At the scalar-relativistic ωB97M-V level, the Sc–Pb pair (neutral atoms, isolated) (lowest potential curve found, separated-atom asymptote set to zero) (remark: not checked against measurements; lacks spin-orbit coupling, which matters here) shows an interatomic potential at 1.6 Å of 18.91 eV, an interatomic potential at 1.8 Å of 8.189 eV, an interatomic potential at 2 Å of 3.189 eV, an interatomic potential at 2.2 Å of 0.912 eV, an interatomic potential at 2.4 Å of -0.463 eV and an interatomic potential at 2.6 Å of -1.086 eV.
According to scalar-relativistic r²SCAN, an isolated pair of neutral Rb and Sr atoms (lowest electronic state found, relative to the separate atoms) (remark: not checked against measurements) has an interatomic potential at 0.7 Å of 705.9 eV, an interatomic potential at 0.8 Å of 447.9 eV, an interatomic potential at 0.9 Å of 298.0 eV, an interatomic potential at 1 Å of 203.2 eV, an interatomic potential at 1.1 Å of 141.3 eV and an interatomic potential at 1.2 Å of 99.70 eV.
At the scalar-relativistic r²SCAN level, an isolated pair of neutral S and Os atoms (lowest electronic state found, relative to the separate atoms) (remark: not checked against measurements) shows an interatomic potential at 0.7 Å of 545.9 eV, an interatomic potential at 0.8 Å of 331.1 eV and an interatomic potential at 0.9 Å of 201.8 eV.
At the scalar-relativistic r²SCAN level, an isolated pair of neutral As and Sr atoms (lowest electronic state found, relative to the separate atoms) (remark: not checked against measurements) shows an interatomic potential at 0.3 Å of 8051.1 eV, an interatomic potential at 0.35 Å of 5434.9 eV, an interatomic potential at 0.4 Å of 3778.4 eV, an interatomic potential at 0.45 Å of 2696.7 eV, an interatomic potential at 0.5 Å of 1992.8 eV and an interatomic potential at 0.6 Å of 1103.9 eV.
At the scalar-relativistic MP2 level, an isolated pair of neutral Li and In atoms (lowest electronic state found, relative to the separate atoms) (remark: not checked against measurements) shows an interatomic potential at 2.4 Å of -0.463 eV.
According to scalar-relativistic PBE0, the Ru–Rh pair (neutral atoms, isolated) (lowest potential curve found, separated-atom asymptote set to zero) (remark: not checked against measurements) has an interatomic potential at 1.3 Å of 38.75 eV, an interatomic potential at 1.4 Å of 22.03 eV, an interatomic potential at 1.5 Å of 12.12 eV, an interatomic potential at 1.6 Å of 6.090 eV, an interatomic potential at 1.8 Å of 0.392 eV and an interatomic potential at 2 Å of -1.558 eV.
According to scalar-relativistic ωB97M-V, an isolated pair of neutral Rh and Te atoms (lowest electronic state found, relative to the separate atoms) (remark: not checked against measurements) has an interatomic potential at 0.35 Å of 8877.8 eV, an interatomic potential at 0.4 Å of 6128.5 eV, an interatomic potential at 0.45 Å of 4430.1 eV, an interatomic potential at 0.5 Å of 3298.9 eV, an interatomic potential at 0.6 Å of 1880.8 eV and an interatomic potential at 0.7 Å of 1081.9 eV.
At the scalar-relativistic CCSD(T) level, the S–Cs pair (neutral atoms, isolated) (lowest potential curve found, separated-atom asymptote set to zero) (remark: not checked against measurements) shows an interatomic potential at 0.4 Å of 2880.6 eV, an interatomic potential at 0.45 Å of 2098.0 eV, an interatomic potential at 0.5 Å of 1577.9 eV, an interatomic potential at 0.6 Å of 936.5 eV, an interatomic potential at 0.7 Å of 567.8 eV and an interatomic potential at 0.8 Å of 365.1 eV.
According to scalar-relativistic PBE0, an isolated neutral Co–Co atom pair (lowest potential curve found, separated-atom asymptote set to zero) (remark: not checked against measurements) has an interatomic potential at 0.25 Å of 7816.9 eV, an interatomic potential at 0.3 Å of 5046.6 eV, an interatomic potential at 0.35 Å of 3437.4 eV, an interatomic potential at 0.4 Å of 2419.5 eV, an interatomic potential at 0.45 Å of 1656.4 eV and an interatomic potential at 0.5 Å of 1151.4 eV.
According to scalar-relativistic LDA, an isolated pair of neutral V and Br atoms (lowest electronic state found, relative to the separate atoms) (remark: not checked against measurements) has an interatomic potential at 0.6 Å of 756.2 eV, an interatomic potential at 0.7 Å of 462.1 eV, an interatomic potential at 0.8 Å of 288.6 eV, an interatomic potential at 0.9 Å of 180.5 eV, an interatomic potential at 1 Å of 113.2 eV and an interatomic potential at 1.1 Å of 72.38 eV.
According to scalar-relativistic ωB97M-V, the Be–Tl pair (neutral atoms, isolated) (lowest potential curve found, separated-atom asymptote set to zero) (remark: not checked against measurements; lacks spin-orbit coupling, which matters here) has an interatomic potential at 1.3 Å of 15.28 eV, an interatomic potential at 1.4 Å of 10.48 eV, an interatomic potential at 1.5 Å of 7.217 eV, an interatomic potential at 1.6 Å of 4.995 eV, an interatomic potential at 1.8 Å of 2.180 eV and an interatomic potential at 2 Å of 0.697 eV.
According to scalar-relativistic PBE0, the Se–Sn pair (neutral atoms, isolated) (lowest potential curve found, separated-atom asymptote set to zero) (remark: not checked against measurements) has an interatomic potential at 0.7 Å of 833.9 eV, an interatomic potential at 0.8 Å of 509.6 eV, an interatomic potential at 0.9 Å of 310.5 eV, an interatomic potential at 1 Å of 192.0 eV, an interatomic potential at 1.1 Å of 121.4 eV and an interatomic potential at 1.2 Å of 78.11 eV.